* zinc-blende carborundum, Cu dopant on a Si site, 3C polytype, charge -1, spin 1, about C3v symmetry, nucleus: Si with 4 C at 1.84 to 1.90 Å, 3.13 Å from the atom with the most spin, mean of 3 alike: PBEsol on HSE06 geometries (remark: the isotropic part lacks core polarization) isotropic ²⁹Si hyperfine coupling a 6.36 MHz, axial ²⁹Si hyperfine coupling b (A∥ = a + 2b) 0.14 MHz
* elemental silicon, substitutional Au impurity adjacent to a substitutional Sn impurity, charge +1, spin 1, about C3v symmetry, nucleus: Si with 3 Si at 2.34 to 2.37 Å and 1 Sn at 2.54 Å, 4.24 Å from the atom with the most spin, mean of 3 alike: PBEsol on HSE06 geometries (remark: the ground state is unsure; the isotropic part lacks core polarization) isotropic ²⁹Si hyperfine coupling a -1.95 MHz, axial ²⁹Si hyperfine coupling b (A∥ = a + 2b) -1.62 MHz
* beta-trisilicon tetranitride, Se dopant on a N site, charge +2, spin 1/2, on the N site with 3 Si at a mean 1.73 Å, about C3h symmetry, nucleus: Si with 4 N at 1.72 to 1.74 Å, 4.4 Å from the atom with the most spin, mean of 6 alike: DD-PBE0 on HSE06 geometries (remark: the isotropic part lacks core polarization) isotropic ²⁹Si hyperfine coupling a 0.49 MHz, axial ²⁹Si hyperfine coupling b (A∥ = a + 2b) -0.13 MHz